Calculated properties

compound  space group  system  theory  remark  work function [eV]
MnAl  -  (100) film, about 8 Å thick (on the ordered crystal's own axes), with Sn for the outermost Al  DFT-HSE06  doubtful  4.34
Pt5Cu  C2/m  (110) surface, 10.7 Å film  WC  -  5.29